Simulation summary

## GaAs(110) [F4̄3m]/BaSrTi₂O₆(100) [I4mm] [perovskite (110)] heterojunction
r2SCAN+rVV10 with HSE06 band edges results
valence-band edge of the film above that of the substrate: 3.03 eV
conduction-band edge of the film above that of the substrate: 1.04 eV